Computed values

With r2SCAN+U, we obtain for monoclinic Ba2SrLa2Cu2Ti3O15 [Pc] a net moment of 0.00 μB per atom.
Calculations on triclinic Sc4Nb4F27 [P-1] with r2SCAN (remark: the magnetic order is undecided) yield a net moment of 0.09 μB per atom.
Calculations on orthorhombic Li3Mn2TaO6 [Fddd] with r2SCAN+U yield a net moment of 0.00 μB per atom.
Calculations on tetragonal Ta28HgTe4Se4 [I4/mmm] with r2SCAN+rVV10 yield a net moment of 0.00 μB per atom.